ZnGe₅As₂ (#115), start: HSE06 by GW (G0W0 from HSE06) -> calculated band gap 0.3 eV
ZnIn₂SnN₄ (#121) by r²SCAN -> r2SCAN electronic dielectric constant 9.43
K₂Ag₂F₉ (#8) by r²SCAN -> density 3.66 g/cm³, decomposition energy ΔE_d (compound minus competing phases) 58 meV per atom, cohesive energy of the solid 2.92 eV/atom
LiCr₂VO₆ (#146) by r²SCAN -> magnetic moment per atom 0.0 μB/atom
CsAgCdH₄ (#216) by r²SCAN -> calculated band gap 2.5 eV
BaZnMnN2 (P4/nmm) by r²SCAN -> average volume per atom 15 A^3/atom
Cu₂TaPN₄ (#7) by r2SCAN+rVV10 -> magnetic moment per atom 0.0 μB/atom
NaCl (sodium chloride) by r2SCAN0 -> magnetic moment per atom 0.0 μB/atom
DyWO₄Cl (#12) by r2SCAN+rVV10 -> heat of formation -2.9 eV/atom
RbMnSb₂ (#139) by r²SCAN -> magnetic moment per atom 0.0 μB/atom
(C₂H₆O)₂(Br₂) (#12) by r2SCAN+D4 -> density 1.82 g/cm³, decomposition energy ΔE_d (compound minus competing phases) 221 meV per atom
SiO₂ (silica) (#141) by r²SCAN -> heat of formation -3.0 eV/atom [experiment: SiO2 (crII): formation enthalpy -910.7 kJ/mol (298.15 K)]